DFT results

Ru3BiO6 (space group R3, No. 146), neutral vacancy on the oxygen sublattice (4-fold site), supercell size: 30 atoms; r2SCAN; avg. 1NN radial relaxation around the defect (+ outward, − inward) -0.202 Å; largest displacement of a host atom 0.571 Å
Zn4Mg2SSe5 (space group P3m1, No. 156), neutral vacancy on the magnesium sublattice (site 1 of 2), supercell size: 48 atoms; r2SCAN; avg. 1NN radial relaxation around the defect (+ outward, − inward) -0.127 Å; largest displacement of a host atom 0.176 Å
GaAl3P2As2 (space group R3m), neutral Ga vacancy, 32-atom cell; r2SCAN; avg. 1NN radial relaxation around the defect (+ outward, − inward) 0.043 Å; largest displacement of a host atom 0.050 Å
Pb3Hf2TiO9 (space group P3m1), neutral Ti-on-Hf antisite (site 1 of 2), 30-atom cell; r2SCAN; avg. 1NN radial relaxation around the defect (+ outward, − inward) -0.066 Å; largest displacement of a host atom 0.110 Å
La2Cd2PSbO2 (space group P4mm), neutral La vacancy (site 1 of 2), 32-atom cell; r2SCAN; avg. 1NN radial relaxation around the defect (+ outward, − inward) 0.282 Å; largest displacement of a host atom 0.285 Å
ZrNbNiP (space group P21/m), neutral Ni-on-Zr antisite, 32-atom cell; r2SCAN; avg. 1NN radial relaxation around the defect (+ outward, − inward) -0.064 Å; largest displacement of a host atom 0.192 Å
HfAt4 (space group P-1, No. 2), neutral vacancy on the hafnium sublattice, supercell size: 30 atoms; r2SCAN+D3(BJ); avg. 1NN radial relaxation around the defect (+ outward, − inward) -0.029 Å; largest displacement of a host atom 2.380 Å
NbFrOBr4 (space group C2, No. 5), neutral vacancy on the bromine sublattice (site 1 of 2), supercell size: 35 atoms; r2SCAN; avg. 1NN radial relaxation around the defect (+ outward, − inward) 0.238 Å; largest displacement of a host atom 0.434 Å
Ag6TeO6 (space group R-3, No. 148), neutral vacancy on the silver sublattice, supercell size: 26 atoms; r2SCAN; avg. 1NN radial relaxation around the defect (+ outward, − inward) 0.001 Å; largest displacement of a host atom 0.791 Å
La2Pd4ZnAl3 (space group C222), neutral La vacancy, 30-atom cell; r2SCAN; avg. 1NN radial relaxation around the defect (+ outward, − inward) -0.036 Å; largest displacement of a host atom 0.183 Å
V2MgO4 (space group R3m, No. 160), neutral vacancy on the magnesium sublattice (6-fold site), supercell size: 28 atoms; PBEsol; avg. 1NN radial relaxation around the defect (+ outward, − inward) 0.151 Å; largest displacement of a host atom 0.182 Å
MoNb3 (space group Fm-3m, No. 225), neutral vacancy on the niobium sublattice (next to 8 Nb), supercell size: 32 atoms; r2SCAN; avg. 1NN radial relaxation around the defect (+ outward, − inward) -0.086 Å; largest displacement of a host atom 0.086 Å
Al3In4P7 (space group R3m, No. 160), neutral vacancy on the indium sublattice (site 4 of 4), supercell size: 42 atoms; r2SCAN; avg. 1NN radial relaxation around the defect (+ outward, − inward) -0.203 Å; largest displacement of a host atom 0.306 Å
Al3Cu2Ba (space group P6/mmm, No. 191), neutral copper-on-aluminum antisite defect, supercell size: 36 atoms; r2SCAN; avg. 1NN radial relaxation around the defect (+ outward, − inward) -0.025 Å; largest displacement of a host atom 0.046 Å
Pt2Se3Te (space group P1), neutral Pt vacancy (next to 4 Se and 2 Te), 36-atom cell; r2SCAN+D3(BJ); avg. 1NN radial relaxation around the defect (+ outward, − inward) -0.076 Å; largest displacement of a host atom 0.647 Å
Co3Rh (space group P6_3/mmc, No. 194), neutral rhodium-on-cobalt antisite defect, supercell size: 24 atoms; r2SCAN; avg. 1NN radial relaxation around the defect (+ outward, − inward) 0.032 Å; largest displacement of a host atom 0.063 Å